First-principles data

When a substitutional fluorine impurity at the oxygen site adjacent to a substitutional niobium impurity at the hafnium site in m-HfO2 (charge -1, spin 1/2, on the O site with 3 Hf at a mean 2.08 Å, about C1 symmetry, nucleus: Nb with 6 O at 2.10 to 2.28 Å and 1 F at 2.24 Å, part of the defect and with the most spin) is calculated with r²SCAN on HSE06 geometries (remark: this charge is never the stable one), the local spin population from Voronoi analysis is 0.938 electrons.
We ran DD-PBE0 on HSE06 geometries on a substitutional boron impurity at the silicon site adjacent to a substitutional magnesium impurity at the silicon site in 4H-SiC (4H polytype, charge -2, spin 1/2, on the quasi-cubic site of Si and the quasi-cubic site of Si, about C1 symmetry, nucleus: Si with 4 C at 1.87 to 1.91 Å, 1.88 Å from the atom with the most spin) and found that its local spin population from Voronoi analysis is 0.012 electrons.